PET-OMat-S (machine-learned potential) run on HfMoCu (space group P4/nmm) finished: bulk modulus = 162 GPa
HSE06 hybrid DFT run on W3Mo3Al2 (space group R32) finished: bulk modulus = 261 GPa
DFT (PBEsol) run on CuInGe (space group F-43m) finished: bulk modulus = 71 GPa
DFT (PBEsol) run on Ag3Pt4Zn (space group I4/mmm) finished: bulk modulus = 194 GPa
DFT-LDA run on CsCu2BiCl6 (space group R-3) finished: bulk modulus = 22 GPa
MACE-MPA-0 (machine-learned potential) run on Zr3NiCu2Al3 (space group P-62m) finished: bulk modulus = 120 GPa
PET-OMAD-S (machine-learned potential) run on HfRhPtAu (space group Pmmm) finished: bulk modulus = 212 GPa
MACE-MPA-0 (machine-learned potential) run on TaSi3C4 (space group P3m1) finished: bulk modulus = 199 GPa
DFT (PBEsol) run on Nb3Cu2Al (space group P4/mmm) finished: bulk modulus = 172 GPa
DFT (PBEsol) run on MgCd3Te4 (space group I-42m) finished: bulk modulus = 40 GPa
HSE06 hybrid DFT run on BaMgCuAs2 (space group I-4m2) (remark: doubtful: it relaxed to a cell whose proportions differ from the given one's by over 8%) finished: bulk modulus = 52 GPa
DFT (PBEsol) run on gold(III) phosphate (space group I-4) finished: bulk modulus = 60 GPa
PET-OMAD-S (machine-learned potential) run on SrCaTi2N4 (space group P4mm) finished: bulk modulus = 133 GPa
DFT (PBEsol) run on AgYPd2 (space group P4/mmm) finished: bulk modulus = 121 GPa
SevenNet-l3i5 (machine-learned potential) run on Pd5In7 (space group I4mm) finished: bulk modulus = 87 GPa
PET-OMat-S (machine-learned potential) run on Mg2Pd2Ga (space group Immm) finished: bulk modulus = 81 GPa
PET-MAD-S 1.6 (machine-learned potential) run on Pt3Pd3Ag3In2Ga (space group Cmm2) finished: bulk modulus = 131 GPa
DFT (PBEsol) run on CaZnPH (space group R-3m) finished: bulk modulus = 67 GPa
DFT-LDA run on CsK3H4 (space group I4/mmm) finished: bulk modulus = 18 GPa
PET-MAD-S 1.6+D3(BJ) (machine-learned potential) run on Li2InAlTe4 (space group I-4) finished: bulk modulus = 28 GPa
DFT (PBEsol) run on Ru3PtAl4 (space group Pmmm) finished: bulk modulus = 218 GPa
MACE-MPA-0 (machine-learned potential) run on LaZnAl3 (space group I-4m2) finished: bulk modulus = 73 GPa
DFT (PBEsol) run on Y10ZnIn (space group I4/mmm) finished: bulk modulus = 46 GPa
HSE06 hybrid DFT run on PdAuIn2 (space group P-3m1) finished: bulk modulus = 88 GPa